Computed values

Within r2SCAN+rVV10, CsSnSe₃ (P-1, No. 2) (absolute temperature 300 K) is found to have a median vg of heat-carrying phonons along the direction of lowest κ of 0.76 km/s and a median phonon lifetime (heat-carrying modes, minimum-κ direction) of 11 ps.